Calculated properties

r²SCAN on r²SCAN+rVV10 geometries predicts that an O atom (bonded to H and C, and to Ti of the surface) of intact adsorbed MeOH on clean (001)-oriented C54 TiSi2 surface (coverage = 0.64/nm2) (remark: the thin slab distorts; the surface is metastable, as it has a lower form) has a Bader charge of O (ground state) of -1.25 e, a Bader charge of O (with the core hole, counting its charge) of -0.86 e and an adsorbate's gain of Bader electrons with the core hole (which overstates the charge transfer) of 0.51.
r2SCAN meta-GGA predicts that an oxygen vacancy defect complexed with a silicon dopant on an aluminum site in alpha-Al2O3 in R-3c (charge +1, atom: O with 1 Si at 1.80 Å and 3 Al at 1.89 to 2.06 Å, 1.8 Å from the defect) has a Bader charge of O (ground state) of -1.67 e and a change in the Bader charge of O (from the perfect crystal) of 0.00 e.
r²SCAN on r²SCAN+rVV10 geometries gives an O atom (in HHfI2O; bonded to H and Hf; accepting an H bond from O) of the adsorbed product of the step O-HfI3* + H2O → O-HfI2(OH)* + HI (earlier: HfI4 binds at O-H and loses I as HI) on α-cristobalite SiO2(101) with 4.9 single silanols per nm² (coverage 0.61 per nm²) (remark: the product may have lower forms) a Bader charge of O (ground state) of -1.28 e, a Bader charge of O (with the core hole, counting its charge) of -0.79 e and an adsorbate's gain of Bader electrons with the core hole (which overstates the charge transfer) of 0.15.
r²SCAN on r²SCAN+rVV10 geometries predicts that an O atom (bonded to C and Hf, and to Hf of the surface; one of 2 alike) of intact adsorbed Hf(OMe)4 on hydroxylated monoclinic HfO2(-111), with 2.3 terminal OH and 2.3 bridging OH per nm² (coverage 0.76 per nm²) (remark: a bond of the surface opens) has a Bader charge of O (ground state) of -1.25 e, a Bader charge of O (with the core hole, counting its charge) of -0.74 e, an adsorbate's gain of Bader electrons with the core hole (which overstates the charge transfer) of 0.22 and a range of the initial-state O 1s shifts over the like atoms (highest less lowest) of 0.31 eV.
r2SCAN meta-GGA predicts that a lithium dopant on a zinc site in ZnGaInO4 in P2/m (Ga and Zn ordered in rows, charge -1, atom: O with 2 Ga at 1.87 Å, 1 Li at 2.02 Å and 1 Zn at 2.25 Å, 2.0 Å from the defect) has a Bader charge of O (ground state) of -1.32 e and a change in the Bader charge of O (from the perfect crystal) of -0.02 e.
r2SCAN meta-GGA gives interstitial H in Si2N2O in Cmc21 (charge -1, atom: O with 2 Si at 1.61 to 1.66 Å, 2.2 Å from the defect) a Bader charge of O (ground state) of -1.64 e and a change in the Bader charge of O (from the perfect crystal) of 0.00 e.
r²SCAN on r²SCAN+rVV10 geometries predicts that an O atom (bonded to H and C, and to Ru of the surface; donating an H bond to O) of intact adsorbed acetylacetone (enol) on clean Ru(0001) surface (coverage = 0.99/nm2) has a Bader charge of O (ground state) of -1.18 e, a Bader charge of O (with the core hole, counting its charge) of -0.78 e and an adsorbate's gain of Bader electrons with the core hole (which overstates the charge transfer) of 0.67.
r2SCAN meta-GGA predicts that a vanadium dopant on a tin site in rutile SnO2 in P42/mnm (q = +1) has a Bader charge of O (mean over 6 atoms 1.9 Å from the defect's centre) of -1.17 e, a Bader charge of Sn (mean over 2 atoms 3.2 Å from the defect's centre) of 2.56 e, a Bader charge of O (mean over 3 atoms 3.6 Å from the defect's centre) of -1.27 e, a Bader charge of O (one atom 3.7 Å from the defect's centre) of -1.27 e and a Bader charge of Sn (mean over 3 atoms 3.7 Å from the defect's centre) of 2.57 e.
r²SCAN on r²SCAN+rVV10 geometries gives a surface O atom (bonded to 3 Mo, and to Al of the adsorbate; 0.1 Å above the adsorbate-free surface's top heavy atom) beside intact adsorbed AlMe2(OiPr) on p(2×1)-O/Mo(110) (0.5 ML, threefold hollow) (coverage = 0.89/nm2) (remark: at best metastable, as a reacted form is lower) a Bader charge of O (ground state) of -1.32 e and a Bader charge of O (with the core hole, counting its charge) of -0.87 e.
r2SCAN meta-GGA gives hydrogen at an interstitial site complexed with an oxygen dopant on a selenium site in 2H-WSe2 in P63/mmc (2H polytype, at the measured lattice, charge +1, atom: O with 1 H at 0.97 Å and 3 W at 2.19 Å, part of the defect) a Bader charge of O (ground state) of -1.29 e.
r²SCAN on r²SCAN+rVV10 geometries predicts that an O atom (in Cl3MoO; bonded to Mo, and to 3 Co of the surface) of the adsorbed product of the step MoOCl4 → MoOCl3* + Cl* on bare Co(0001) (coverage 1.19 per nm²) (remark: the product may have lower forms) has a Bader charge of O (ground state) of -1.05 e, a Bader charge of O (with the core hole, counting its charge) of -0.74 e and an adsorbate's gain of Bader electrons with the core hole (which overstates the charge transfer) of 0.79.
r2SCAN meta-GGA predicts that an oxygen vacancy defect complexed with an yttrium dopant on a zirconium site in ZrHfO4 in Pc (+1 charge state, polar o-phase, Hf and Zr ordered on alternate (001) planes, O site with O–Zr = 2.04–2.16 Å (×2) and O–Hf = 2.13 Å (×1)) has a Bader charge of O (one atom 3.1 Å from the defect's centre) of -1.32 e, a Bader charge of Zr (one atom 3.1 Å from the defect's centre) of 2.63 e, a Bader charge of Hf (one atom 3.1 Å from the defect's centre) of 2.60 e, a Bader charge of O (mean over 2 atoms 3.2 Å from the defect's centre) of -1.35 e, a Bader charge of O (one atom 3.3 Å from the defect's centre) of -1.34 e and a Bader charge of O (one atom 3.4 Å from the defect's centre) of -1.33 e.
r²SCAN on r²SCAN+rVV10 geometries predicts that an O atom (bonded to C, and to Si of the surface; accepting an H bond from O) of intact adsorbed hexafluoroacetylacetone (enol) on bare (010) surface of NiSi (space group Pnma, b < a and b < c) (coverage = 0.89/nm2) (remark: the thin slab distorts; the surface is metastable, as it has a lower form) has a Bader charge of O (ground state) of -1.32 e, a Bader charge of O (with the core hole, counting its charge) of -0.81 e and an adsorbate's gain of Bader electrons with the core hole (which overstates the charge transfer) of 0.54.
r²SCAN on r²SCAN+rVV10 geometries gives an O atom (in OH; bonded to H, and to 3 Cu of the surface) of reacted HO2 (split into OH (on Cu) and O (on Cu)) on clean Cu(111) surface (coverage = 1.14/nm2) (remark: other products may be lower) a Bader charge of O (ground state) of -1.26 e, a Bader charge of O (with the core hole, counting its charge) of -0.87 e and an adsorbate's gain of Bader electrons with the core hole (which overstates the charge transfer) of 0.47.
r2SCAN meta-GGA gives a mercury dopant on a zirconium site in monoclinic ZrO2 (q = -2) a Bader charge of O (one atom 3.7 Å from the defect's centre) of -1.31 e, a Bader charge of Zr (one atom 3.9 Å from the defect's centre) of 2.63 e and a Bader charge of O (one atom 4.6 Å from the defect's centre) of -1.36 e.
r²SCAN on r²SCAN+rVV10 geometries predicts that an O atom (bonded to O, and to 2 Ir of the surface) of intact adsorbed O2 on Ir(111)-(2×2) with 0.25 ML of O in fcc sites (coverage = 0.98/nm2) has a Bader charge of O (ground state) of -0.38 e, a Bader charge of O (with the core hole, counting its charge) of -0.33 e and an adsorbate's gain of Bader electrons with the core hole (which overstates the charge transfer) of 0.86.
r2SCAN meta-GGA gives an oxygen interstitial complexed with hydrogen at an interstitial site in bixbyite In2O3 (charge -1, atom: O with 4 In at 2.03 to 2.53 Å and 1 O at 2.44 Å, 2.4 Å from the defect) a Bader charge of O (ground state) of -1.28 e and a change in the Bader charge of O (from the perfect crystal) of 0.01 e.
r2SCAN meta-GGA predicts that an O atom (bonded to 1 Al at 1.87 Å and 2 Hf at 2.10 to 2.11 Å; bonded to the added Al; 2.0 Å into the amorphous HfO2 from the electrode's outer plane) at Al on Ti's site (in the electrode's outer plane) in a stack of amorphous HfO2 between Ti3AlC(001) electrodes (remark: one small model of the interface; the stack's own moments are left out) has a Bader charge of O (ground state) of -1.53 e and a gain of electrons on the atom with a core hole (in the bands within about 1 eV of the Fermi level) of 0.00.